Computed values

4H-SiC, hydrogen–hydrogen complex (H$_{i}$–H$_{i}$), 4H polytype, charge 0, C3v symmetry, atom: the other of the defect's two H, with 1 H as neighbours
functional: r2SCAN meta-GGA
on-site force constant along the stiffest axis (all other atoms fixed): 31.6 eV/Å²
self-force constant along the middle principal axis with the rest of the lattice frozen: 5.31 eV/Å²
on-site force constant along the softest direction (all other atoms fixed): 5.13 eV/Å²
E$_{ZP}$(H) − E$_{ZP}$(D) in the harmonic approximation: 85 meV

diamond cubic Si, gallium–nitrogen complex (GaSi–NSi), charge 0, C3v symmetry, atom: the defect's N, with 3 Si as neighbours
functional: r2SCAN meta-GGA
on-site force constant along the stiffest axis (all other atoms fixed): 16.0 eV/Å²
self-force constant along the middle principal axis with the rest of the lattice frozen: 15.8 eV/Å²
on-site force constant along the softest direction (all other atoms fixed): 5.42 eV/Å²

monoclinic HfO2 in P21/c, vacancy of O next to interstitial H, charge -2, at a 4-fold site of O, C1 symmetry, atom: the defect's H, with 3 Hf and 3 O as neighbours
functional: r2SCAN meta-GGA
on-site force constant along the stiffest axis (all other atoms fixed): 8.30 eV/Å²
self-force constant along the middle principal axis with the rest of the lattice frozen: 5.33 eV/Å²
on-site force constant along the softest direction (all other atoms fixed): 2.38 eV/Å²
E$_{ZP}$(H) − E$_{ZP}$(D) in the harmonic approximation: 63 meV

sapphire (Al$_{2}$O$_{3}$), carbon–hydrogen complex (C$_{Al}$–H$_{i}$), charge 0, C3 symmetry, atom: the defect's C, with 1 H and 3 O as neighbours
functional: r2SCAN meta-GGA
on-site force constant along the stiffest axis (all other atoms fixed): 73.1 eV/Å²
self-force constant along the middle principal axis with the rest of the lattice frozen: 30.8 eV/Å²
on-site force constant along the softest direction (all other atoms fixed): 30.5 eV/Å²